Computed values

amorphous In-Ga-Zn oxide (In:Ga:Zn = 3:1:1), O atom (bonded to 2 In, 1 Ga and 1 Zn at 1.88 to 2.37 Å), defect-free, quenched sample 3
functional: r²SCAN
remark: such values missed their lab check; a learned potential made the glass
C_Q(¹⁷O): -1.98 MHz
quadrupolar asymmetry: 0.71

amorphous InGaZnO4 of low density (5.53 g/cm³), O atom (bonded to 1 In, 1 Ga and 1 Zn; 3.56 Å from the defect) at interstitial H (charge +1; as a hydroxyl; nearest metals Zn at 2.5 Å, Ga at 2.5 Å, Zn at 2.5 Å, Ga at 2.7 Å and Zn at 3.0 Å)
functional: r²SCAN
remark: such values missed their lab check; a learned potential made the glass
C_Q(¹⁷O): 5.62 MHz
quadrupolar asymmetry: 0.28

Langmuir–Hinshelwood step Al(CH3)3Cl* + MoO2Cl* → Al(CH3)2Cl* + MoO2(CH3)Cl* on Mo(111)
functional: RPBE//rev-vdW-DF2
remark: this method puts whole depositions too far uphill
ΔE_rxn (species adsorbed separately): -0.95 eV

unpassivated silicon (100) in the p(2×2) tilted-dimer structure, surface Si atom (bonded to 3 Si, and to C of the adsorbate; 0.3 Å below the adsorbate-free surface's top heavy atom) beside reacted Si(OEt)4 (split into C6H15O3Si (on Si) and C2H5O (on Si)), coverage 0.85 × 10¹⁴ cm⁻²
functional: r2SCAN+rVV10
remark: other products may be lower
shortest Si-Si bond distance: 2.34 Å
longest Si-Si bond distance: 2.41 Å
surface–adsorbate Si–C bond length: 1.95 Å

orthorhombic SrAuIn (space group Pnma), relaxed using the r2SCAN functional, b the shortest axis and c the longest
functional: GGA-PBEsol
ballistic conductance per unit area across the (001) plane: 0.310 ×10¹⁵ S/m²
ballistic conductance per unit area across the (100) plane: 0.254 ×10¹⁵ S/m²
ballistic conductance per unit area across the (010) plane: 0.323 ×10¹⁵ S/m²
ballistic conductance per unit area across the (110) plane: 0.313 ×10¹⁵ S/m²
ballistic conductance per unit area across the (101) plane: 0.288 ×10¹⁵ S/m²
ballistic conductance per unit area across the (011) plane: 0.327 ×10¹⁵ S/m²

bare W(110), reaction MoO2(acac)2 → C10H13MoO6* + H* (by C-H scission; MoO2(acac)2 = bis(acetylacetonato)dioxomolybdenum) at a full inhibitor layer of aniline (bound by aniline → C6H6N* + ½ H2; 2.0 per nm²), less one molecule per cell,, 1.48 nm² cell
functional: r2SCAN+rVV10
remark: not checked against measurements
apparent activation energy relative to the separated reactants: -5.70 eV
activation barrier relative to the adsorbed state: 0.26 eV
E_TS(inhibited) − E_TS(uninhibited), each at its best site: 0.61 eV
reaction energy before product desorption, relative to the separated reactants: -6.68 eV

*NiF2 → *NiF + *F on the Ni/Si-terminated NiSi(111) facet
functional: harmonic transition-state theory on r2SCAN+rVV10//rev-vdW-DF2
remark: the same calculation in rev-vdW-DF2 missed its lab check on barriers; a bond is so stretched that an adsorbate may be little more than its pieces; the saddle has no imaginary mode on a rigid slab; the surface itself rearranges; the barrier may be too low, as DFT didn't follow the whole path
log10 of the reverse reaction rate per site in s⁻¹ at unit coverages and 300 °C: 0.4

amorphous SiO2 with a methylated surface, used as a model of SiOCH, having 2.8 Si-CH3 and 1.4 OH per square nanometer, PCl3 adsorbed, 1.45 nm² periodic slab model
functional: ωB97M-V//r2SCAN+rVV10
remark: not checked against measurements; one patch of a glass that a learned potential made; the slab may have a lower form
molecular adsorption energy, E(surface + molecule) − E(surface) − E(molecule): -0.58 eV

first intermediate in the aqueous cleavage of the Si-N bond of Si(NH2)3-NHCH3 (a cluster model of SiCN) by F⁻, 3 further explicit waters, etchant at 1 mol/L, associative path; at this point: adduct
functional: B3LYP-D4/C-PCM
length of the Si–N bond to the leaving group: 1.865 Å
Si–F distance to the incoming group: 1.798 Å
angle between the newly bound group and the leaving group at the reaction center: 176 deg

dissociative electron ionisation of an isolated GaClBr molecule into GaCl⁺, atomic bromine and 2 outgoing electrons
functional: CCSD(T)//ωB97X-D3(BJ)
remark: not checked against measurements
thermodynamic threshold energy at 0 K: 11.35 eV

fcc-Ir(111) with post-deposition-annealed O, 7.8 atoms/nm² placed at random, average of 2 samples, 102 Å² surface supercell
functional: r²SCAN
remark: not checked against measurements
fraction of reflected electrons with conserved in-plane wavevector: 0.15
probability of electron reflection into another band: 0.52

bare RuAl(110) surface, F atom (bonded to Mo, and to Al of the surface; F-Mo 2.09 Å, F-surface Al 1.85 Å; one of 2 alike) of intact adsorbed MoF6, coverage 1.00 × 10¹⁴ cm⁻²
functional: r2SCAN on r2SCAN+rVV10 geometries
remark: partly dissociated, with a bond stretched by over 18%; at best metastable, as a reacted form is lower
initial-state Bader charge of F (no core hole): -0.79 e
final-state partial charge on F from Bader analysis, including the charge of the core hole: -0.09 e
adsorbate's uptake of Bader electrons in response to core ionisation (overstates the charge transfer): 0.54

a free-standing (111) film of 5 cation layers cut from monoclinic (P21/c) Hf0.5Zr0.5O2, Hf and Zr in alternate planes, with 3 NH3 taken up on each face per 49 Å² cell
functional: one-shot HSE06 on r2SCAN+rVV10 orbitals and geometries
remark: not checked against measurements; sensitive to the arrangement of H; the k-mesh can miss a band edge
ionisation energy on the higher-vacuum-level side: 5.40 eV
ionisation energy on the lower-vacuum-level side: 4.81 eV
electron affinity χ on the side with the higher vacuum level: 1.26 eV
lower-vacuum-level-side electron affinity: 0.67 eV
theoretical energy band gap (counting any surface states): 4.1 eV

Si0.5Ge0.5(100)-(2×1), with one H on each dimer atom, C atom (in C2H5; bonded to 2 H and C, and to Si of the surface) of reacted C2H4 (turned into C2H5 (with H from the slab, on Si)), coverage 0.82 per nm²
functional: r2SCAN on r2SCAN+rVV10 geometries
remark: one random arrangement of the alloy; other products may be lower
initial-state Bader charge of C (no core hole): -0.60 e
final-state partial charge on C from Bader analysis, including the charge of the core hole: -1.35 e
adsorbate's uptake of Bader electrons in response to core ionisation (overstates the charge transfer): 0.30

LiPd2Tl (space group I4/mmm), r2SCAN structure
functional: HSE06 + Boltzmann transport with a constant mean free path
remark: the same calculation in r2SCAN missed its lab check; the mean Hall coefficient's sign depends on the scattering that is assumed; so anisotropic that a polycrystal's value can lie far from the mean
low-field Hall coefficient R_0 for H ∥ a at T = 295 K: -0.913 ×10⁻¹⁰ m³/C
low-field ordinary Hall coefficient R_H at 295 K for B ∥ c: 1.85 ×10⁻¹⁰ m³/C
direction-averaged initial slope dρ_H/dB of the ordinary Hall resistivity at 295 K (negative if electron-like): 0.007 ×10⁻¹⁰ m³/C

gas-phase dissociative ionization e⁻ + Hf(CH2SiMe3)Cl3 → Hf(CH2SiMe3)Cl2⁺ (rearranged) + Cl + 2 e⁻
functional: ωB97M-V//ωB97X-D3(BJ)
remark: not checked against measurements
thermodynamic threshold energy at 0 K: 11.13 eV

isolated Mo adatom on the single-layer Ru0.75Mo0.25/Ru(0001) surface alloy
functional: transition-state theory on r2SCAN+rVV10
remark: not checked against measurements; the added element's arrangement is assumed
hop frequency per pathway in the easiest direction at 25 °C: 4.9e-05 s⁻¹
hop frequency per pathway in the easiest direction at 100 °C: 0.12 s⁻¹
hop frequency per pathway in the easiest direction at 250 °C: 890 s⁻¹
hop frequency per pathway in the easiest direction at 400 °C: 120000 s⁻¹

post-abstraction complex for GaF3 + SiH3 → GaF2 + SiH3F (gas phase), doublet state
functional: ωB97M-V//ωB97X-D3(BJ)
remark: not checked against measurements
298 K enthalpy referenced to the isolated reactants: -161.4 kJ/mol

the aqueous cleavage of the Al-O bond of AlF2(H2O)-OAl(OH)2(H2O) (a cluster model of Al2O3) by HF, 3 further explicit waters, etchant at 1 mol/L, a path on which the metal first binds the new group
functional: r2SCAN-D4/SMD//B3LYP-D4
remark: this method missed its lab check; the metal has fewer neighbors than in many solids, so may react far more easily than its film; the metal may hold too few waters; ωB97M-V's barriers on metals are below measured ones; forms with a further bridge, which can be much lower, were left out
ΔG‡(25 °C, largest rise from reactants or any earlier minimum): 26.5 kJ/mol
log10 of the per-bond transition state theory rate in s⁻¹ at 25 °C in 1 M etchant: 8.2

gas-phase reaction Sc(iPr-amd)3 → Sc(iPr-amd)2 + iPr-amd, iPr-amd: N,N'-diisopropylacetamidinato
functional: r2SCAN-D4//PBE0-D3(BJ)
remark: not checked against measurements
bond dissociation enthalpy at 298 K: 444.9 kJ/mol

monoclinic HfO2 (space group P2_1/c), point defect Mn_Hf, total magnetization (μB): 3 for q = 0, 4 for q = -1
functional: HSE
(0/-) thermodynamic transition level above the valence band edge: 1.93 eV
(0/-) thermodynamic transition level below the conduction band edge: 3.79 eV

polar orthorhombic (Pca21) Hf0.5Zr0.5O2 with Y on 12.5% of the cation sites and compensating vacancies on 3.12% of the O sites, (111) film at -2% biaxial strain, one quasi-random Hf14Zr14Y4O62 cell
functional: r²SCAN
remark: not checked against measurements
ε_r^S (static, mean): 23.3
through-thickness static dielectric constant at fixed strain: 24.2
average ion-clamped dielectric constant ε_∞: 4.71
long-axis (a) static dielectric constant, strain-clamped: 20.0
ε_b at fixed strain (static): 23.8
ε_cc(0) at fixed strain, c being the polar axis: 26.0

*CH2CCH → *CH2CC + *H on the Al/Ir-terminated IrAl(110) facet
functional: harmonic transition-state theory on RPBE//rev-vdW-DF2
remark: a much lower path may exist
log10(k_1/s⁻¹), forward step, T = 200 °C: 0.1
log10(k_1/s⁻¹), forward step, T = 300 °C: 2.6
log10(k_1/s⁻¹), forward step, T = 400 °C: 4.3
log10 of the reverse reaction rate per site in s⁻¹ at unit coverages and 300 °C: 6.1

Cu interstitial in a-CaMgSi2O6, q = +2, average of the lowest-energy sites of the cells
functional: r²SCAN
remark: this method missed its lab check; a learned potential made the glass
nearest-neighbor distance of Cu: 1.94 Å

the transition state of the gas-phase ligand exchange WOF4 + Zn(C2H5)2 → WO(C2H5)F3 + Zn(C2H5)F, singlet path
functional: ωB97X-V
incipient Zn–F bond distance: 2.02 Å
Mayer bond order (MBO) of the Zn–F bond being formed: 0.31

GaN, point defect Cl_N, q = +2, defect density 1×10²⁰ cm⁻³, without phonon-carrier scattering, orientational average
functional: HSE06 (partly with r2SCAN force constants) + T-matrix and Boltzmann transport
remark: the same calculation in r2SCAN missed its lab check on dopants that give free carriers; the defect's scattering is probably a little low
phonon thermal conductivity at 300 K with defect-induced force-constant changes but no mass difference: 129 W/m-K

free-standing HfO2 slab (parent phase: monoclinic P21/c, orientation: (-111), cation layers: 6), clean surfaces, 2 Gd substituting for Hf and 1 O vacancy per 44 Å² cell, dopants in the subsurface (second) cation layer
functional: r2SCAN on r2SCAN+rVV10 geometries
remark: the same calculation in r2SCAN+rVV10 missed its lab check
segregation energy E_seg relative to the centre of the film (negative if favourable): -0.336 eV per Gd

the reaction Co(EtCp)2* + H* → Co(EtCp)* + EtCpH* on Al/Co-terminated CoAl(110), EtCpH: 1-ethylcyclopentadiene
functional: r2SCAN+rVV10//rev-vdW-DF2
remark: the same calculation in rev-vdW-DF2 missed its lab check; the energy of spin polarization is rev-vdW-DF2's; may be too high, as its change with spin is borrowed; DFT didn't follow the whole path; the slab's lower magnetic state isn't used
E_a relative to separately adsorbed reactants: 1.47 eV

the reaction Ti(CH3)Cl3* + AlI3* → Ti(CH3)Cl2* + AlClI3* on Al-terminated γ-TiAl(110)
functional: harmonic transition-state theory on optB88-vdW//rev-vdW-DF2
remark: the same calculation in rev-vdW-DF2 missed its lab check on barriers; a bond is so stretched that an adsorbate may be little more than its pieces; the program warned about an electronic state; the path may rise further; only an estimate, as no saddle converged; a reactant or product has no intact minimum; further bonds break past the saddle
log10 of the reverse reaction rate per site in s⁻¹ at unit coverages and 300 °C: 5.1

one silver atom on free-standing monolayer 1H-WSe2 with one tungsten vacancy
functional: RPBE on r2SCAN+rVV10 geometries
remark: not checked against measurements; leaving the opening costs more
energy barrier for penetration through the sheet from above, measured from the landing site: 0.03 eV
energy barrier for penetration through the sheet from below, measured from the landing site: 0.03 eV

cubic BP (space group F-43m), 30° Shockley partials, Burgers vector 1/6⟨112⟩, line along ⟨110⟩, glide plane (111), core structure: shuffle set, without the glide set's core column, dipole array with cores 15 Å apart
functional: r²SCAN
remark: not checked against measurements
minimum bond angle at the P core: 103 deg
largest bond angle in the P core: 117 deg
minimum relative change in atomic Voronoi volume at the P core, relative to bulk: -4.1 %
maximum Voronoi volumetric strain of an atom at the P core, relative to bulk: 32.2 %

SiF4 on the AlN(0001) surface with 3/4 ML NH2 and 1/4 ML NH3 on the top Al atoms, molecularly adsorbed at 1.00 per nm²
functional: r2SCAN+rVV10
remark: the slab has an unscreened polarization field
adsorbate charge state from Bader charge analysis (net charge, electron gain negative): -0.04 e
vacuum energy level shift on adsorption: 0.40 eV